DFT results

According to r2SCAN+rVV10, against HSE06's band edges, Pb_Bi in bismuth trichloride (Fddd) has an EA − EV of 1.41 eV and a deepest defect transition level, from the nearer of the VBM and CBM of 1.41 eV.

According to r2SCAN+rVV10, against HSE06's band edges, P on S's site in ZnBeS2 (R3m) has an EA − EV of 0.96 eV and a deepest defect transition level, from the nearer of the VBM and CBM of 0.96 eV.